First-principles data

formula & space group & case & method & Seebeck coefficient (1e+18 cm⁻³ doping, 600 K) [uV/K] & Seebeck coefficient (1e+19 cm⁻³ doping, 600 K) [uV/K] & Seebeck coefficient (1e+20 cm⁻³ doping, 600 K) [uV/K] & Seebeck coefficient (1e+21 cm⁻³ doping, 600 K) [uV/K] \\
\hline
WO$_{3}$ (tungstia) & Cmcm & hole carriers & r2SCAN + SOC & 788 & 590 & 392 & 195 \\